First-principles data

We ran harmonic transition-state theory on RPBE//rev-vdW-DF2 on the elementary step SiH2Br2* + * → SiH2Br* + Br* on tetragonal MoSi2(112) with Si termination and found that its 300 °C reverse rate constant per site at unit coverages, log10(k/s⁻¹) is -1.6 and its log10 of the fraction of gas-phase collisions with the surface that lead to reaction at 300 °C is -8.7. We ran harmonic transition-state theory on r2SCAN+rVV10//rev-vdW-DF2 on the reaction MoOI2* → MoI2* + O* on Mo(110) (remark: the same calculation in rev-vdW-DF2 missed its lab check on barriers; a bond is so stretched that an adsorbate may be little more than its pieces; the saddle has no imaginary mode on a rigid slab) and found that its 300 °C reverse rate constant per site at unit coverages, log10(k/s⁻¹) is 6.5. We ran harmonic transition-state theory on r2SCAN+rVV10//rev-vdW-DF2 on *SiH → *H + *Si on Rh(211), Si precoverage 20.6 atoms/nm² (in-plane cell area 1.07 nm²) (remark: the same calculation in rev-vdW-DF2 missed its lab check on clean surfaces' barriers; the surface itself rearranges; the layer rearranges into a lower form than its reference; an adsorbed state may be short-lived; the layer has a lower arrangement that the search missed; the barrier may be too high, as the path starts above the reactants' lowest state; counts from the reactant's rearranged layer; the top may be too high, as its layer is in a higher form than the reactant's; a lower path, on which other bonds change too, may exist; the slab's lower magnetic state isn't used) and found that its 300 °C reverse rate constant per site at unit coverages, log10(k/s⁻¹) is 4.6. When the reaction CH3CH(CH3)C(CH3)CH3* → CH3C(CH3)C(CH3)CH3* + H* on Ru(10-11) is calculated with harmonic transition-state theory on rev-vdW-DF2 (remark: this method missed its lab check on barriers), the 300 °C reverse rate constant per site at unit coverages, log10(k/s⁻¹) is 6.6.